[DD-RSH-CAM] β-molybdenum disilicide (#180), O(i) (remark: this charge state isn't settled): minimum O–Si interatomic distance in charge state 0 = 1.65 Å, minimum O–Si interatomic distance in charge state -2 = 1.69 Å